crystal; symmetry; case; theory; remark; result
Mo(110)/a-SiO2/Mo(110) stack with 1.8 extra O atoms per nm²; -; "Si atom (bonded to 3 O at 1.64 to 1.70 Å and 1 N at 1.74 Å; bonded to the added N; 3.0 Å into the amorphous SiO2 from the electrode's outer plane) at N on O's site (1.5 Å outside the electrode's outer plane) in a stack"; r²SCAN; "one small model of the interface; the stack has a lower, rebuilt form"; "Bader charge of Si (ground state) 3.26 e; gain of electrons on the atom with a core hole (in the bands within about 1 eV of the Fermi level) 0.03"
ZB gallium monoarsenide; -; H_{i}–Be_{Ga} complex, charge 0, atom: As with 1 Be at 2.23 Å and 3 Ga at 2.45 Å, 2.2 Å from the defect; r2SCAN ΔSCF; "such values missed their lab check; one k-point can split like atoms by about 0.3 eV"; "core-level As 3d binding-energy shift (relative to the perfect crystal) -0.15 eV; initial-state part of the As 3d shift (relative to the perfect crystal) -0.21 eV; final-state (screening) part of the As 3d shift (relative to the perfect crystal) 0.06 eV"
the reaction Si2Cl6* → SiCl2SiCl3* + Cl* on Si-terminated NiSi2(111) precovered with 7.8 Cl per nm²; -; 1.15 nm² cell; harmonic transition-state theory on r2SCAN+rVV10//rev-vdW-DF2; "the same calculation in rev-vdW-DF2 missed its lab check on clean surfaces' barriers; the surface itself rearranges; the layer rearranges into a higher form than its reference, and a lower one may exist; the saddle is mainly another motion than the bond's breaking; may be too fast, as any rise to the separated fragments isn't counted"; "log10 of the forward rate constant in s⁻¹ (200 °C) -23.2; log10 of the forward rate constant in s⁻¹ (300 °C) -17.0; log10 of the forward rate constant in s⁻¹ (400 °C) -12.6; log10 of the reaction probability per collision from the gas (300 °C, if the layer doesn't block it) -31.1"
hafnium zirconate; Pc; Si_{Hf}–C_{O} complex, polar orthorhombic phase, Hf and Zr in alternate (001) planes, charge -2, at a 4-fold site of O, C1 symmetry, local vibrational mode: the highest of 3; r²SCAN; the structure may be metastable in r2SCAN; "share of the mode's kinetic energy (on the defect's C) 0.66; share of the mode's kinetic energy (on an O 1.70 Å from the defect's Si) 0.17; share of the mode's kinetic energy (on the defect's Si) 0.13"
Ga2O3 in the amorphous phase; -; "O atom (bonded to 3 Ga; 2.86 Å from the defect) at interstitial H (charge -1; as H on metal; nearest metals Ga at 1.5 Å, Ga at 2.6 Å, Ga at 2.6 Å, Ga at 2.7 Å and Ga at 3.4 Å)"; r²SCAN; "not checked against measurements; a learned potential made the glass; usually not the lowest form at this charge; without the cell's charged background, about 0.2 eV higher per unit of positive charge; with the core hole its sign may differ"; "initial-state O 1s binding-energy shift (relative to its element's mean in the defect-free film) 0.18 eV; initial-state O 1s binding-energy shift (relative to the same atom without the defect) -0.04 eV"
O vacancy plus added NH near the interface between amorphous La2O3 and the amorphous SiO2 beneath it; -; d_int = 1.8 Å (in a-La2O3, from interface #1); r²SCAN; "one site in one model; the defect moves or rebonds away from this site; a lower structure may be missing; not checked against measurements"; "passivation reaction energy (negative if exothermic) exchanging atoms with N2 molecules and H2 molecules (Fermi level at mid-gap of amorphous La2O3) 0.35 eV; passivation reaction energy (negative if exothermic) from NH3, releasing H2 (Fermi level at mid-gap of amorphous La2O3) 1.34 eV"
interstitial In near the interface of a-SiO2 on a-InGaZnO4 (interface model 2); -; host a-SiO2, depth from interface 2: 3.7 Å, bonded neighbors: 4 O at q = +3, 1 O at q = +1; HISS; "one site in one model; includes a wider rearrangement of the stack; not converged with the cell's size; an unsure charge correction; the same calculation in HSE06 missed its lab check"; effective correlation energy U (charge +2) -0.91 eV
fluorinated wurtzite ZnO(10-10) with 11.9 F/nm²; -; ligand transfer F* + SiH2Cl2 → Cl* + SiH2FCl, which hands Cl to a top Zn atom (originally bonded to 4 F and 1 O), cell area 1.34 nm²; r2SCAN+rVV10; the surface is metastable, as it has a lower form; "zero-point correction to the activation barrier (from the adsorbed state) 0.01 eV; zero-point correction to the transition-state energy (relative to the separated reactants) 0.03 eV; zero-point correction to the adsorption energy before reaction 0.02 eV; zero-point correction to the reaction energy (from the separated reactants to the separated products) 0.01 eV"
otherwise clean InP(111)A-2x2; -; "reaction AsH2C(CH3)3(g) + CH3* → AsHC(CH3)3* + CH4(g) (exchange with a surface group; the molecule's H atom bonds to the surface group's C atom, and the rest of the molecule stays on the surface) at a surface In atom, H on an adjacent P, 1.80 nm² surface cell"; ωB97M-V//r2SCAN+rVV10; not checked against measurements; "activation barrier (from the adsorbed state) 1.16 eV; transition-state energy (relative to the separated reactants) 0.27 eV; reverse barrier (from the adsorbed products) 1.72 eV"
reaction Ni(EtCp)2(g) + SiH3Cl(g) → NiSi(s) + 2 cyclo[C(CHCH3)CHCHCHCH](g) + 2 H2(g) + HCl(g); -; -; optB88-vdW//rev-vdW-DF2; this method missed its lab check, putting depositions too far uphill; "electronic reaction energy 1.13 eV; reaction free energy with each gas at 1 bar (200 °C) -1.09 eV; reaction free energy with each gas at 1 bar (300 °C) -1.48 eV; reaction free energy with each gas at 1 bar (400 °C) -1.88 eV"
the product complex of the gas-phase ligand exchange Mo(CH3)2Cl2 + Al(CH3)3 → Mo(CH3)3Cl + Al(CH3)2Cl; -; triplet; ωB97X-D3(BJ); -; "Al-Cl distance (bond that the reaction forms) 2.22 Å; Al-Cl Mayer bond order (bond that the reaction forms) 0.74"
Ir(cod)Cp adsorbed on Ir(111) precovered with 5.6 CO per nm²; -; 1.61 nm² cell, cod: 1,5-cyclooctadiene; r2SCAN+rVV10//rev-vdW-DF2; the same calculation in rev-vdW-DF2 missed its lab check on clean surfaces; "formation energy (against Ir(cod)Cp(g)) -1.48 eV; change in adsorption energy from the clean surface (positive if weaker) 0.08 eV"
interstitial Cu atom in the vicinity of the a-Al2O3/a-InGa3Zn2O8 interface; -; host a-InGa3Zn2O8, depth from interface 2: 1.0 Å, bonded neighbors: 4 O at q = +3, 2 O at q = +1; HSE06; "one site in one model; the glass itself may hold the carrier; includes a wider rearrangement of the stack; the defect moves or rebonds away from this site; not converged with the cell's size"; "transition level above valence band of amorphous InGa3Zn2O8 (+3/+2) 0.40 eV; transition level below conduction band of amorphous InGa3Zn2O8 (+3/+2) 2.46 eV; transition level above valence band of amorphous Al2O3 (+3/+2) 0.02 eV; transition level below conduction band of amorphous Al2O3 (+3/+2) 5.42 eV; transition level above valence band of amorphous InGa3Zn2O8 (+2/+1) 2.62 eV; transition level below conduction band of amorphous InGa3Zn2O8 (+2/+1) 0.24 eV"
Si–O bond cleavage in SiF3-OTi(OH)3 (titanium silicate cluster model) by HF2⁻ in aqueous solution; -; associative attack at 1 molar etchant, with 3 more water molecules included explicitly; ωB97M-V/SMD//B3LYP-D4; "this method missed its lab check; includes the metal's uptake of water; the metal may hold too few waters; forms with a further bridge, which can be much lower, were left out"; "Gibbs energy of the reactant complex relative to the separated reactants (25 °C) -1.5 kJ/mol; Gibbs energy of the first transition state relative to the separated reactants (Si-F forms and H transfer, 25 °C) 18.1 kJ/mol; Gibbs energy of the first intermediate relative to the separated reactants (adduct, 25 °C) -31.1 kJ/mol; Gibbs energy of the second transition state relative to the separated reactants (Si-F forms, 25 °C) -2.9 kJ/mol; Gibbs energy of the second intermediate relative to the separated reactants (adduct, 25 °C) -61.8 kJ/mol; Gibbs energy of the third transition state relative to the separated reactants (3 H transfers, 25 °C) 0.0 kJ/mol"
cubic diamond (carbon); -; Ir_{C}, charge 0, spin 1/2, about C3v symmetry, nucleus: C with 4 C at 1.51 to 1.55 Å, 3.83 Å from the atom with the most spin, mean of 3 alike; r2SCAN on HSE06 geometries; -; net spin on the atom (in its Voronoi cell) 0.026 electrons
Al–O bond cleavage in Al(OH)2(H2O)-OAl(OH)2(H2O) (a cluster model of Al2O3) by H2O2 in aqueous solution with the reagent's O–O bond left intact; -; 3 additional explicit water molecules, 1 M etchant, pathway in which the metal first binds the incoming group; r2SCAN-D4/SMD//B3LYP-D4; "this method missed its lab check; includes the metal's uptake of water; the metal may hold too few waters; forms with a further bridge, which can be much lower, were left out"; "Gibbs energy of the reactant complex relative to the separated reactants (25 °C) -23.5 kJ/mol; Gibbs energy of the second intermediate relative to the separated reactants (with the bond whole and a new group other than water on the metal, 25 °C) -18.6 kJ/mol; Gibbs energy of the third transition state relative to the separated reactants (Al-O breaks and H transfer, 25 °C) 20.3 kJ/mol"
amorphous In-Ga-Zn oxide (In:Ga:Zn = 1:4:1); -; "O atom (bonded to 1 In and 3 Ga; to 1 In and 2 Ga without the defect; 2.41 Å from the defect) at interstitial H (charge -1; as H on metal; nearest metals Ga at 1.6 Å, Ga at 1.6 Å, Ga at 2.5 Å, Ga at 3.1 Å and Ga at 3.3 Å)"; r²SCAN; "such values missed their lab check; a learned potential made the glass; usually not the lowest form at this charge; includes a lasting rearrangement of the glass"; "quadrupole coupling C_Q of ¹⁷O 3.05 MHz; field-gradient asymmetry η 0.54"
α-Al2O3; R-3c; Ga on Al's site next to Si on Al's site, charge 0, spin 1/2, about C3 symmetry; r2SCAN on HSE06 geometries; this charge is never the stable one; "net spin on all the Al atoms 0.03 electrons; net spin on all the Ga atoms 0.44 electrons; net spin on all the O atoms 0.53 electrons; net spin on all the Si atoms 0.00 electrons"
a-GaZnO (Ga:Zn = 1:5); -; "O atom (bonded to 1 Ga and 2 Zn; 1.68 Å from the defect) at interstitial H (charge +1; as a hydroxyl; nearest metals Zn at 2.3 Å, Zn at 2.3 Å, Zn at 2.4 Å, Zn at 2.6 Å and Zn at 2.9 Å)"; r²SCAN; "such values missed their lab check; a learned potential made the glass"; "quadrupole coupling C_Q of ¹⁷O 3.84 MHz; field-gradient asymmetry η 0.37"
MoF6* → MoF5* + F* on the Mo/Si-terminated (110) surface of tetragonal MoSi2; -; -; optB88-vdW//rev-vdW-DF2; this method puts whole depositions too far uphill; reaction energy (each species adsorbed separately) -1.68 eV
hydroxylated α-cristobalite SiO2(101) (single silanols, 4.9 OH/nm²); -; "band of the O-H stretch of weakly hydrogen-bonded OH bonded to Si (the lower in wavenumber of 2 such; 2 modes per cell) at the reacting site before the step O-H* + SiMe2(NMe2)2 → O-SiMe(NMe2)2* + CH4, simulation cell of 1.6 nm²"; r2SCAN+rVV10; not checked against measurements; infrared intensity (per cell, field normal to the surface) 35 km/mol
clean W(110); -; W atom (bonded to 6 F) of intact adsorbed WF6, θ = 0.88 nm⁻²; r2SCAN ΔSCF on r2SCAN+rVV10 geometries; "its lab check passed, but had no case like this; at best metastable, as a reacted form is lower; less sure for a transition metal in a compound"; "core-level W 4f7/2 binding energy (from the Fermi level, calibrated to one measured line) 34.13 eV; core-level W 4f7/2 binding-energy shift (relative to the substrate's own line) 2.74 eV; initial-state part of the W 4f7/2 shift (relative to the substrate's own line) 3.28 eV; final-state (screening) part of the W 4f7/2 shift (relative to the substrate's own line) -0.54 eV"
Ru; P63/mmc; randomly placed Br atoms on Ru sites, 3.1 per 100 lattice sites; PBEsol; -; "density 12.5 g/cm³; volume change from the perfect crystal with as many sites (uncertain by 0.5 points or more) 1.2 %"
third transition state for hydrolysis of the Si-N bond of Si(CH3)(OH)2-NHSiH3, a cluster model of SiCN, by water assisted by NH3 in aqueous solution; -; "3 further explicit waters, etchant at 1 mol/L, associative path; at this point: Si-N breaks"; B3LYP-D4/C-PCM; -; "Si-N distance (bond to the leaving group) 2.346 Å; magnitude of the imaginary frequency 105 cm-1"
HfC; Fm-3m; Sb migration by the vacancy mechanism, on Hf's site, paired with a vacancy of Hf; r²SCAN; -; "Bader charge of Sb (in the lowest state) 0.77 e; magnetic moment of Sb (in the lowest state) 0 μB; relaxation volume (in the lowest state) -1.3 Å³; shortest Sb-C distance (in the lowest state) 2.31 Å"
aqueous equilibrium [Ru(SO4)(H2O)5] + SO4²⁻ ⇌ [Ru(SO4)2(H2O)4]²⁻ + H2O; -; ligand, in any protonation state: sulfate; ωB97M-V/C-PCM//B3LYP-D4 with no outer waters; "the same calculation in ωB97M-V/SMD missed its lab check; a structure keeps a stray imaginary mode"; log10 of the binding constant at 25 °C 12.3
a-InGaO (In:Ga = 1:2); -; Ga atom (bonded to 5 O at 1.91 to 2.00 Å), pristine, quenched model 6; r²SCAN; "such values missed their lab check; a learned potential made the glass"; "quadrupole coupling C_Q of ⁷¹Ga -16.4 MHz; field-gradient asymmetry η 0.47"
zirconium(IV) silicate; I41/amd; V_{O}–Y_{Zr} complex, charge 0, spin 1/2, about Cs symmetry, nucleus: O with 1 Si at 1.61 Å and 2 Zr at 2.15 to 2.30 Å, 1.61 Å from the atom with the most spin, mean of 2 alike; HSE06; this charge is never the stable one; "isotropic ¹⁷O hyperfine coupling a -31.2 MHz; axial ¹⁷O hyperfine coupling b (A∥ = a + 2b) -9.57 MHz; quadrupole coupling eQVzz/h of ¹⁷O -3.04 MHz; field-gradient asymmetry η 0.68; net spin on the atom (in its Voronoi cell) 0.056 electrons; net s spin on the atom (in its PAW sphere) 0.004 electrons"
clean (2 × 1) Si(001) surface; -; "band of the Ge-H stretch of GeH2 bonded to Ge (the lower in wavenumber of 2 such; one mode per cell) at the reacting site after the step Ge2H6(g) → Ge2H5* + H* (at the two atoms of one dimer (bare Si and bare Ge)), simulation cell of 2.4 nm²"; rev-vdW-DF2; "not checked against measurements; the product may have lower forms"; infrared intensity (per cell, field normal to the surface) 8.5 km/mol
the reaction O2* → 2 O* on Rh(111) precovered with 1.9 (MeCp) per nm²; -; 1.57 nm² cell; r2SCAN+rVV10//rev-vdW-DF2; "the same calculation in rev-vdW-DF2 missed its lab check on clean surfaces' barriers; the slab's lower magnetic state isn't used"; "activation barrier from the adsorbed reactant 0.12 eV; reverse activation barrier from the separately adsorbed products 2.76 eV"
reaction cyclo[C(CH3)(NCH3)N(CH3)Si]* → SiN(C(CH3)(NCH3))(CH3)* on Ni(111); -; -; optB88-vdW//rev-vdW-DF2; "not checked against measurements; a bond is so stretched that an adsorbate may be little more than its pieces"; reaction energy (each species adsorbed separately) -0.58 eV
fourth transition state in the aqueous cleavage of the Si-O bond of Si(OH)3-OSi(CH3)3 (a cluster model of a silylated oxide or low-k film) by HF with H3O⁺; -; "3 further explicit waters, etchant at 1 mol/L, its parts already together, associative path; at this point: Si-O breaks"; B3LYP-D4/C-PCM; -; "Si-O distance (bond to the leaving group) 2.490 Å; magnitude of the imaginary frequency 91 cm-1"